[HSE06-D3(BJ)//r2SCAN+rVV10] α-cristobalite SiO2(101) with 4.9 single silanols per nm², reaction O-BH2* + H2O → O-BH(OH)* + H2 (co-reactant's ligand exchange; following O-H* + BH3 → O-BH2* + H2; the grafted B is bonded to one O of the surface), 1.63 nm² cell (remark: not checked against measurements): reactant adsorption energy (negative if bound) = -0.93 eV, reaction energy after byproduct desorption, relative to the separated reactants = -1.31 eV, E_rxn at the preferred site among those considered (non-interacting reactants to non-interacting products) = -1.46 eV, ΔE_rxn from separated reactants to products still adsorbed on the surface = -1.38 eV, ΔE for desorption of the volatile product = 0.07 eV